Calculated properties

Compound & Space group & Case & Functional & Result \\
\hline
monoclinic Cu5 Sn1 & C2/m, monoclinic & - & HSE06 & density of states within about 0.4 eV of the Fermi level 0.231 states/eV per atom \\
monoclinic Au1 Cu2 & C2/m, monoclinic & - & HSE12s & density of states within about 0.4 eV of the Fermi level 0.215 states/eV per atom \\
SrIrGe3 & Fmm2 & - & SG4 & density of states within about 0.4 eV of the Fermi level 0.364 states/eV per atom \\
trigonal S7 Se3 Sn3 V2 & P3m1, trigonal & - & r2SCAN+D3(BJ) & density of states within about 0.4 eV of the Fermi level 0.305 states/eV per atom; spin polarisation near the Fermi level 75.79 %; largest spin moment on one atom 1.342 μB \\
Zr3Ti6CN2 & C2/m & +2.4% biaxial strain in the (001) plane & r2SCAN & density of states within about 0.4 eV of the Fermi level 0.670 states/eV per atom; energy relative to the unstrained cell 15.39 meV/atom; mean in-plane stress, positive in tension 6.383 GPa \\
rhombohedral In1 Pt3 & R-3m, rhombohedral & - & HSE06 & density of states within about 0.4 eV of the Fermi level 0.555 states/eV per atom \\
In3Al2GaSb6 & C2/m & - & WC & density of states within about 0.4 eV of the Fermi level 0.524 states/eV per atom \\
tetragonal C6 Hf1 Mo3 Ta2 & P4/mmm, tetragonal & - & HSE06 & density of states within about 0.4 eV of the Fermi level 0.355 states/eV per atom \\